DFT results

PBE+D3(BJ)+SOC run on Al6As (No. 166) (remark: doubtful: the average over energy may be far from the value at the Fermi level itself, and can even change the other way) finished: density of states N(E) averaged over approximately E_F ± 0.4 eV = 0.349 states/eV per atom
AM05 run on ZnTiIr2 (Fm-3m), W substituting for Ti, 25% W (remark: doubtful) finished: density of states N(E) averaged over approximately E_F ± 0.4 eV = 0.565 states/eV per atom
DFT-PBEsol run on GaB2AsSb2 (No. 156), Zn-for-B substitution (next to 3 As and 1 Sb), 1/8 substitution finished: density of states N(E) averaged over approximately E_F ± 0.4 eV = 0.094 states/eV per atom
DFT (LDA) run on RuIrCo3 (Cm) finished: density of states N(E) averaged over approximately E_F ± 0.4 eV = 1.522 states/eV per atom, spin polarization around the Fermi energy = -1.54 %, largest local magnetic moment (spin contribution) = 0.530 Bohr magnetons
DFT (r2SCAN) run on bcc In, Cd on a lattice site, 1/32 substitution (remark: doubtful) finished: density of states N(E) averaged over approximately E_F ± 0.4 eV = 0.491 states/eV per atom
DFT-PBE run on Pt2Ni18Mg3B6 (No. 71), dopants on nearby sites (remark: doubtful) finished: density of states N(E) averaged over approximately E_F ± 0.4 eV = 0.714 states/eV per atom
DFT-PBEsol run on RbCd4As3 (R-3m), Si substituting for As (8-fold site), 1 in 12 (remark: doubtful) finished: density of states N(E) averaged over approximately E_F ± 0.4 eV = 0.154 states/eV per atom
r2SCAN+rVV10 run on cubic Laves phase Al2Ca, Pb-for-Al substitution, 1/32 substitution finished: density of states N(E) averaged over approximately E_F ± 0.4 eV = 0.445 states/eV per atom
LAK run on MoNb2N3 (No. 187), neutral antisite Nb on the Mo sublattice, 24 atoms per supercell finished: density of states N(E) averaged over approximately E_F ± 0.4 eV = 0.226 states/eV per atom
DFT-PBE run on TiSe(010) slab (No. 62), 3.4-Å-thick slab finished: density of states N(E) averaged over approximately E_F ± 0.4 eV = 1.201 states/eV per atom
PW91 run on Al4CuPt (No. 97) finished: density of states N(E) averaged over approximately E_F ± 0.4 eV = 0.365 states/eV per atom
DFT-PBEsol run on PdIr2 (No. 139), biaxially strained by -0.8% in the (001) plane (remark: doubtful: the average over energy may be far from the value at the Fermi level itself, and can even change the other way) finished: density of states N(E) averaged over approximately E_F ± 0.4 eV = 1.179 states/eV per atom
optB88-vdW run on NbWS4 (P-6m2), neutral W vacancy, 24-atom cell finished: density of states N(E) averaged over approximately E_F ± 0.4 eV = 0.681 states/eV per atom
DFT (LDA) run on BAlSb2 (No. 160), neutral Cu at an interstitial site, 28 atoms per supercell finished: density of states N(E) averaged over approximately E_F ± 0.4 eV = 0.156 states/eV per atom
DFT-PBEsol run on NbO2, two-dimensional crystal (remark: doubtful) finished: density of states N(E) averaged over approximately E_F ± 0.4 eV = 0.589 states/eV per atom
DFT (r2SCAN) run on C15 Laves phase Rh2Ba finished: density of states N(E) averaged over approximately E_F ± 0.4 eV = 1.270 states/eV per atom
DFT (LDA) run on MoNbS3Se (No. 156), As-for-Se substitution, 1/4 substitution finished: density of states N(E) averaged over approximately E_F ± 0.4 eV = 0.410 states/eV per atom
LAK run on AlGaCr4C2 (No. 187) finished: density of states N(E) averaged over approximately E_F ± 0.4 eV = 0.680 states/eV per atom
DFT-PBEsol run on Ni2CoRuGe4 (No. 6) finished: density of states N(E) averaged over approximately E_F ± 0.4 eV = 0.428 states/eV per atom
DFT-PBE run on Pt2Pd2GeSi3 (No. 6) finished: density of states N(E) averaged over approximately E_F ± 0.4 eV = 0.288 states/eV per atom
DFT-PBEsol run on Heusler TiRu2Al (Fm-3m), Hf substituting for Ti, 1 in 8 (remark: doubtful) finished: density of states N(E) averaged over approximately E_F ± 0.4 eV = 0.729 states/eV per atom
DFT (r2SCAN) run on Pd2SrAs2 (No. 123), In-for-Pd substitution, dopant: In, 12.5% finished: density of states N(E) averaged over approximately E_F ± 0.4 eV = 0.296 states/eV per atom
DFT-PBE run on Sn2CuAg5 (No. 25) finished: density of states N(E) averaged over approximately E_F ± 0.4 eV = 0.257 states/eV per atom
DFT (r2SCAN) run on ZnFe2LiAs2 (No. 99), In-for-Li substitution, 1/4 substitution finished: density of states N(E) averaged over approximately E_F ± 0.4 eV = 0.557 states/eV per atom